DFT results

With PBEsol on HSE06 geometries, we obtain for Al on Si's site with added H (charge 0; 1.5 Å into the 4H-SiC from the interface at the Si face (0001) of 4H-SiC; nearest its centre are C at 0.9 Å, H at 2.0 Å and Al at 2.0 Å) in a stack of nitrided SiO2 on the polar faces of 4H-SiC (remark: atoms' shifts narrowly missed their lab check; one small model of the interface) a change in initial-state C 1s binding energy caused by the defect at one atom 0.9 Å from its centre of -0.05 eV, a change in initial-state Si 2p binding energy caused by the defect at one atom 2.0 Å from its centre of 0.06 eV, a defect-induced Si 2p XPS binding energy shift in the initial-state approximation, averaged over 2 atoms located 2.1 Å from the center of the defect of 0.10 eV, an initial-state contribution to the defect-induced C 1s binding-energy shift ΔE<sub>B</sub> of an individual atom 3.0 Å from the defect center (algebraically lower of 2 distinct shifts at that distance) of -0.44 eV, a defect-induced initial-state C 1s binding-energy shift for one atom 3.0 Å from the defect center (higher-valued of 2 site types at that distance) of -0.36 eV and a change in initial-state C 1s binding energy caused by the defect at one atom 3.1 Å from its centre of -0.49 eV.
Calculations on an In atom (bonded to 6 O at 2.07 to 2.23 Å) (the higher in coupling of 2 such) in amorphous In-Ga-Zn oxide (In:Ga:Zn = 2:1:1) (defect-free, quenched sample 8) with HSE06 on r2SCAN geometries (remark: such values missed their lab check, which had only other elements; a learned potential made the glass; the sign means little, as η is near 1) yield a ¹¹⁵In quadrupole coupling C_Q (eQV_zz/h) of 139 MHz.
With HSE06 ΔSCF, we obtain for an Al atom (bonded to 2 O at 1.77 to 1.78 Å and 1 C at 1.97 Å; 1.9 Å from the defect's centre; 1.1 Å into the amorphous Al2O3 from the interface at the C face (000-1) of 4H-SiC) at an O vacancy (charge 0; 1.8 Å into the amorphous Al2O3 from the interface at the C face (000-1) of 4H-SiC) in a stack of Al2O3 on 4H-SiC(0001) (remark: atoms' shifts narrowly missed their lab check; one small model of the interface; the frozen core made Al's shifts 12% off in test molecules) an Al 2p XPS peak shift toward higher binding energy from the average position inside the amorphous Al<sub>2</sub>O<sub>3</sub> before the defect is introduced of -0.85 eV.
With DD-r2SCAN, we obtain for the Cl–H complex (Cl<sub>Te</sub>–H<sub>i</sub>) in ZnTe (F-43m, #216) (ground-state configuration in each charge state) (remark: not checked against measurements) a minimum principal component of the elastic dipole tensor for q = 0 (positive = expansive) of -5.5 eV, a second-largest principal component of the elastic dipole tensor for charge state 0 (positive if the defect expands the lattice) of -0.5 eV and an elastic dipole tensor, max. principal value (q = 0, > 0 for expansion) of 3.1 eV.
Calculations on a Si-on-C antisite adjacent to Si-site vanadium in 4H-SiC (P6<sub>3</sub>mc, #186) (4H polytype, charge +3, Cs symmetry, local vibrational mode: the 3rd highest of 4, mostly of atoms other than the defect's Si, in a phonon gap) with r2SCAN (remark: its lab check passed, but had no case like this) yield a harmonic wavenumber ν̃ of 692 cm^-1, a harmonic LVM frequency ω with ³⁰Si instead of ²⁸Si as the defect Si atom of 692 cm^-1 and a harmonic frequency with ¹³C replacing one ¹²C atom 1.92 Å from the defect's Si of 684 cm^-1.
With PBEsol ΔSCF on r2SCAN+rVV10 geometries, we obtain for a P atom (bonded to 3 O and C) of intact adsorbed BuPO3H2 on am-SiO<sub>2</sub> with a surface F concentration of 4.1 at./nm² (surface coverage 0.69 nm⁻²) (remark: its lab check passed, but had no case like this; one small patch, and a learned potential made the glass; the surface is metastable, as it has a lower form) a P 2p3/2 binding energy (referenced to the vacuum level of the adsorbate-free surface, calibrated to one measured line) of 140.56 eV.
With optB88-vdW//rev-vdW-DF2, we obtain for Br adatom on Si-terminated Mo<sub>3</sub>Si(110) at an Si precoverage of 17.7 nm⁻² (1.35 nm² surface supercell) (remark: the same calculation in rev-vdW-DF2 missed its lab check on clean surfaces; the search may have missed a lower arrangement of the layer) a chemisorption or physisorption energy (negative if bound) of -3.01 eV and a ΔΔE_ads vs. clean surface (positive = weaker binding) of -0.08 eV.
Calculations on the etch step (*N)SiCl3 + HCl(g) + H2O(g) → *NH + H2O(g) + SiCl4(g) (HCl breaking the last Si-N back bond, with H2O as the proton's relay; once the site has reacted with 2 HCl) on β-Si<sub>3</sub>N<sub>4</sub>(0001) slab covered with 6.0 Cl/nm² and 6.0 NH/nm² (1.50 nm² supercell) with r2SCAN+rVV10 (remark: includes the strain of a crowded layer; one edge is a state of the slab's back) yield a highest occupied level of the slab relative to the vacuum level before reaction of -6.51 eV, a slab LUMO energy vs. vacuum before the reaction step of -1.90 eV, a vacuum-aligned highest occupied level of the product slab, free of gaseous products of -6.28 eV and a slab LUMO energy vs. vacuum after reaction, with any gas-phase product removed of -1.66 eV.
Calculations on S on a Si site at the Si-terminated NiSi<sub>2</sub>(111)/O-terminated α-quartz SiO<sub>2</sub>(0001) coincidence interface (substituting for Si 2.0 Å from the interface plane, one solute atom per 0.88 nm², matched at 7:4 surface cells, rotated by 19.1°, SiO<sub>2</sub> strained by 2.4% and 2.4%) with r2SCAN (remark: not checked against measurements; an idealized interface, with no sites tried inside the SiO2; the partner has distorted) yield an E<sub>seg</sub> vs. substitutional solute in bulk NiSi<sub>2</sub> (E<sub>seg</sub> < 0: segregation favored) of -1.58 eV.
With HSE06, we obtain for F on O's site next to Y on Ge's site in α-quartz GeO2 (P3121) (charge -1, spin 1/2, about C1 symmetry, nucleus: O with 1 Ge at 1.69 Å and 1 Y at 2.09 Å, 3.38 Å from the atom with the most spin) (remark: this charge is never the stable one) a ¹⁷O Fermi contact term of -16.3 MHz, an anisotropic ¹⁷O hyperfine coupling constant b (A∥ = a + 2b) of -1.25 MHz, a nuclear quadrupole coupling constant of ¹⁷O of -6.45 MHz, an EFG asymmetry parameter η of 0.08, an integrated spin magnetization in the atom's Voronoi volume of 0.023 electrons and an atomic s spin population ρ<sub>s</sub> (PAW sphere) of 0.002 electrons.
With HSE06 ΔSCF on r2SCAN+rVV10 geometries, we obtain for a Cl atom (bonded to Ta) of intact adsorbed TaCl5 on clean AlN(10-10) slab (surface coverage 1.08 nm⁻²) (remark: its lab check passed, but had no case like this; partly dissociated, with a bond stretched by over 18%; at best metastable, as a reacted form is lower) a Cl 2p3/2 binding energy (referenced to the vacuum level of the adsorbate-free surface, calibrated to one measured line) of 203.23 eV.
Calculations on the gas-phase reaction SiH<sub>2</sub>I<sub>2</sub> + CH<sub>3</sub>CH<sub>2</sub>OH → SiH<sub>2</sub>IOCH<sub>2</sub>CH<sub>3</sub> + HI with PBE0-D3(BJ)//ωB97X-D3(BJ) yield a reaction enthalpy ΔH<sub>r</sub> (298 K) of -19.3 kJ mol⁻¹.
Calculations on the W–H complex (W<sub>Hf</sub>–H<sub>i</sub>) in monoclinic HfO<sub>2</sub> (total spin moment of 2 μB in the +1 charge state and 1 μB in the 0 charge state, with a metastable structure in the +1 charge state) with HSE06 (remark: a lower electronic state was found; the carrier changes its orbital on the way; one vibration describes it poorly; such barriers missed their lab check, and real ones can be far lower) yield a ΔE<sub>b</sub> for e⁻ capture (Marcus), initial charge state +1 of 0.01 eV.
With r2SCAN+rVV10//rev-vdW-DF2, we obtain for the elementary step WCl<sub>5</sub>* → WCl<sub>4</sub>* + Cl* on Si-terminated WSi<sub>2</sub>(112) (tetragonal phase) at an initial Cl* coverage of 6.4 nm⁻² (1.24 nm² surface supercell) (remark: the same calculation in rev-vdW-DF2 missed its lab check on clean surfaces' barriers; the layer has a lower arrangement that the search missed; the saddle has no imaginary mode on a rigid slab; the surface itself rearranges; the layer rearranges into a lower form than its reference; may include a further rebuilding of the surface; it binds differently on the clean surface) a coverage-induced shift of the transition-state energy from its clean-surface value, both relative to the gas phase of 3.68 eV.
With PBEsol + non-self-consistent spin-orbit coupling on rescaled r2SCAN geometries, we obtain for a self-supporting film (orientation (010), thickness 0.97 nm) of HfSi<sub>2</sub> (Cmcm, #63) (6-atomic-layer slab, both surfaces Si-terminated, unrelaxed spacing of 2.10 Å to the subsurface Hf layer, T = 300 K, transport along [100]) (remark: not checked against measurements) a ballistic conductance normalised to width of 10.1 G₀/nm, a ballistic conductance normalised to cross-sectional area of 0.812 ×10¹⁵ S/m², a Sharvin conductance per unit area relative to the bulk value of 2.20 and a ratio of electrical conductivity to that of the bulk for a common constant relaxation time of 1.47.
With TASK, we obtain for V_O near the a-Al<sub>2</sub>O<sub>3</sub>/bixbyite-In<sub>2</sub>O<sub>3</sub>(001) interface (bixbyite In<sub>2</sub>O<sub>3</sub>, 4.8 Å from interface 2, In CN = 4) (remark: one site in one model; not converged with the cell's size; the same calculation in HSE06 missed its lab check) a U_eff = E(q+1) + E(q−1) − 2E(q) at q = +1 of 0.07 eV.
With transition-state theory with Eckart tunneling on r2SCAN-D4//ωB97X-D3(BJ), we obtain for the gas-phase protolysis HfI4 + CH3C(O)OH → Hf(CH3C(O)O)I3 + HI (remark: the same calculation in ωB97M-V missed its lab check on rates) a log₁₀[k<sub>∞</sub>(100 °C)/(cm³ molec⁻¹ s⁻¹)] of -13.9, a log₁₀[k<sub>∞</sub>(200 °C)/(cm³ molec⁻¹ s⁻¹)] of -14.0, a log₁₀[k<sub>∞</sub>(300 °C)/(cm³ molec⁻¹ s⁻¹)] of -14.0 and a log₁₀[k<sub>∞</sub>(400 °C)/(cm³ molec⁻¹ s⁻¹)] of -14.0.
Calculations on the Al–P complex (Al<sub>Si</sub>–P<sub>Si</sub>) in HfSiO<sub>4</sub> (I4<sub>1</sub>/amd, #141) (charge +1, spin 1/2, about Cs symmetry, nucleus: Hf with 8 O at 2.10 to 2.33 Å, 2.33 Å from the atom with the most spin) with HSE06 (remark: the isotropic part lacks core polarization) yield an isotropic hyperfine coupling constant of ¹⁷⁷Hf of -10.8 MHz and a dipolar ¹⁷⁷Hf hyperfine coupling constant T (A∥ = a<sub>iso</sub> + 2T) of -0.53 MHz.
With ωB97M-V/SMD//B3LYP-D4, we obtain for aqueous acid hydrolysis of the Si-H bond of Si(SiH<sub>3</sub>)<sub>2</sub>F-H, a cluster model of silicon, with H<sub>3</sub>O⁺ (3 additional explicit H₂O, etchant at 1 mol L⁻¹, associative reaction path) (remark: this method missed its lab check; probably too high, as the hydronium must stay beside the bond) a relative electronic energy of the pre-reactive complex (separated reactants set to zero) of -25.9 kJ mol⁻¹, a ΔE<sub>el</sub>(separated reactants → intermediate adduct) of -2.6 kJ mol⁻¹, an electronic energy of the second transition state relative to the separated reactants (Si-H breaks and 2 H transfers) of 59.6 kJ/mol and an E<sub>elec</sub>(PC) rel. to isolated reactants of -67.7 kJ mol⁻¹.
With LAK on r2SCAN geometries, we obtain for an In atom (bonded to 6 O; to 5 O without the defect; 3.89 Å from the defect) at interstitial H (charge -1; as H on metal; nearest metals Ga at 1.6 Å, Ga at 1.9 Å, Zn at 3.1 Å, In at 3.1 Å and Ga at 3.4 Å) in amorphous In-Ga-Zn oxide (In:Ga:Zn = 2:1:2) (remark: such values missed their lab check, which had only other elements; a learned potential made the glass; usually not the lowest form at this charge; includes a lasting rearrangement of the glass) a ¹¹⁵In quadrupole coupling C_Q (eQV_zz/h) of -144 MHz.
With r2SCAN+rVV10, we obtain for polar orthorhombic (Pca21) ZrO2 with Y on 3.12% of the cation sites and H on 1.56% of the anion sites (stress-free, one quasi-random Zr31YO63H cell, uniform polarization reversal with the polar and spacer layers swapping roles) an average anion displacement during polarization switching, measured against the cations of 0.566 Å and a path-averaged dynamical charge of the anion of -1.95 e.
Calculations on the reaction Ca-O + H2 → Ca-H + H-O of one molecule with one Ca-O bond in glassy CaMgSi<sub>2</sub>O<sub>6</sub> (one typical bond of length 2.47 Å, attacked Ca linked to 5 O, leaving O linked to 1 Si, 2 Mg and 1 Ca making 92°, 97° and 117° with the bond) with rev-vdW-DF2 on r2SCAN+rVV10 geometries (remark: not checked against measurements; a learned potential made the glass; the search is unsure in glasses with a metal; includes a lasting rearrangement of the glass) yield an energy of the molecular precursor state relative to the gas-phase molecule plus the empty glass of 0.08 eV.
Calculations on GB diffusion of O in the Σ5 (310)[001] symmetric tilt GB of fcc Ir with PBEsol (remark: the same calculation in r2SCAN missed its lab check) yield a segregation energy from the energetically most favorable site in bulk iridium (negative if exothermic) of -1.67 eV.
Calculations on a Pca2_1 ZrO<sub>2</sub> (101) slab in vacuum (8 cation layers) (polar along c, unpassivated, lateral cell optimized, areas and face polarities as cut) with r2SCAN+rVV10 (remark: not checked against measurements; the film left that phase as it relaxed, and what it became depends on the search) yield an interplanar spacing of cation planes 1 and 2, indexed from the surface the polarization points toward of 1.312 Å, an interplanar spacing of cation planes 2 and 3, indexed from the surface the polarization points toward of 2.218 Å, an interplanar spacing of cation planes 3 and 4, indexed from the surface the polarization points toward of 1.504 Å, an interplanar spacing of cation planes 4 and 5, indexed from the surface the polarization points toward of 2.122 Å and an interplanar spacing of cation planes 5 and 6, indexed from the surface the polarization points toward of 1.504 Å.
With rev-vdW-DF2, we obtain for the reaction Al(CH3)* → Al* + CH3* on Al/Cu-terminated η2-CuAl(001) (axes b < c < a) (remark: this method puts whole depositions too far uphill) a reaction energy E<sub>rxn</sub>, non-interacting separate adsorbates of -0.15 eV.
With r2SCAN, we obtain for a Ga atom (bonded to 4 O; 2.98 Å from the defect) at an O vacancy (charge +2; the missing O was bonded to 3 Ga; nearest metals Ga at 1.9 Å, Ga at 2.6 Å, Ga at 2.8 Å, Ga at 3.0 Å and Ga at 3.0 Å) in a-Ga-Zn-O (cation ratio Ga:Zn = 5:1) (remark: not checked against measurements; a learned potential made the glass; includes a lasting rearrangement of the glass; without the cell's charged background, about 0.2 eV higher per unit of positive charge; with the core hole its sign may differ) a Ga 1s binding energy shift without final-state effects, relative to the Ga average in the defect-free film of 0.16 eV and a Ga 1s BE shift (initial state only, same atom, defective minus pristine) of -0.09 eV.
With ωB97X-D3(BJ), we obtain for the reactant-side complex (gas-phase oxidative addition, MoI<sub>4</sub> + N<sub>2</sub>H<sub>4</sub> → Mo(NH<sub>2</sub>)<sub>2</sub>I<sub>4</sub>) (spin triplet) an entropy relative to the separated reactants at 298 K and 1 bar of -156.3 J/(mol K), a Hirshfeld group charge Q of the atoms originating from the first reactant of -0.17 e and a summed atomic spin populations Σρ_spin of the reactant 1 fragment of 1.97.
Calculations on an O atom (bonded to 3 In and 1 Ga; 3.96 Å from the defect) at interstitial H (charge +1; as a hydroxyl; nearest metals Zn at 2.3 Å, Ga at 2.4 Å, In at 2.6 Å, Ga at 3.0 Å and In at 3.0 Å) in amorphous oxide with a metal composition of In:Ga:Zn = 3:2:1 with r2SCAN (remark: such values missed their lab check; a learned potential made the glass) yield a C_Q(¹⁷O) of 2.63 MHz and an EFG asymmetry parameter η of 0.30.
Calculations on the reaction Si-H* + Ti(NMe2)4 → Si-NMe2* + TiH(NMe2)3 (ligand's swap with surface hydrogen) on dimerized silicon (100)-(2×1) with one Si–H bond per dimer atom (1.18 nm² surface cell) with transition-state theory on HSE06-D3(BJ)//r2SCAN+rVV10 (remark: not checked against measurements; the products lie above the transition state) yield a log10 k for the surface reaction of the adsorbed reactant (k in s⁻¹, 100 °C) of -0.8, a log10 k for the surface reaction of the adsorbed reactant (k in s⁻¹, 200 °C) of 2.0, a log10 k for the surface reaction of the adsorbed reactant (k in s⁻¹, 300 °C) of 3.8 and a log10 k for the surface reaction of the adsorbed reactant (k in s⁻¹, 400 °C) of 5.0.
With PBEsol, we obtain for a 6-atom Fe cluster on the bare RuO<sub>2</sub>(110) surface (most favorable lying-down configuration) (remark: the slab's magnetism may be an artefact) a minimum Fe–Fe distance within the cluster of 2.30 Å, a closest contact with a surface O atom of 1.85 Å, a Bader charge transfer from the cluster to the support (positive when the cluster loses electrons) of 3.63 e, a cluster-projected net spin moment, Hirshfeld scheme of 17.3 μ_B and an adhesion energy relative to the free cluster frozen in its supported geometry (positive = bound) of 15.15 eV.
Calculations on Y at the Σ13 (320)[001] STGB in fcc Cu (solute swapped for a Cu atom 1.3 Å from the plane of the boundary, one per 0.69 nm² of boundary area) with r2SCAN (remark: this method missed its lab check) yield a segregation energy relative to a substitutional site in bulk Cu (negative = favorable segregation) of -0.66 eV.
Calculations on γ-TiAl(110), Al termination, with Si in a subsurface interstitial site (indices of the four-atom cell, 1.5 Si atoms/nm², most stable site 2.15 to 5 Å deep) with rev-vdW-DF2 (remark: a whole plane shifted sideways, so it may depend on the slab's size; metastable, as a structure with a displaced host atom lies over 1 eV lower) yield a smallest of the three silicon vibration frequencies in the rigid-lattice approximation of 329 cm^-1, a second lowest of the three Si normal-mode frequencies in a rigid host of 364 cm^-1 and a frozen-host frequency of the hardest of the three vibrational modes of the silicon atom of 432 cm^-1.